[r²SCAN] interstitially incorporated In in amorphous Pd80Si20, relaxed from the largest voids, site-averaged (remark: this method missed its lab check; a learned potential made the glass; single hops understate the barrier to diffusion): barrier of the easiest single hop = 0.93 eV
[PBEsol on r2SCAN geometries] interstitially incorporated Sn in amorphous Ti35Al15N50, relaxed from the largest voids, site-averaged (remark: the same calculation in r2SCAN missed its lab check; a learned potential made the glass; other atoms move most in some hops; single hops understate the barrier to diffusion): barrier of the easiest single hop = 1.90 eV, solution energy at the easiest hop's saddle (against bulk Sn) = 3.40 eV
[RPBE on r2SCAN geometries] interstitially incorporated Ti in amorphous Ni55W45, relaxed from the largest voids, site-averaged (remark: the same calculation in r2SCAN missed its lab check; a learned potential made the glass; single hops understate the barrier to diffusion): barrier of the easiest single hop = 2.48 eV
[PBEsol on r2SCAN geometries] interstitially incorporated Zr in amorphous Ru70Ta30, relaxed from the largest voids, site-averaged (remark: the same calculation in r2SCAN missed its lab check; a learned potential made the glass; single hops understate the barrier to diffusion): barrier of the easiest single hop = 2.06 eV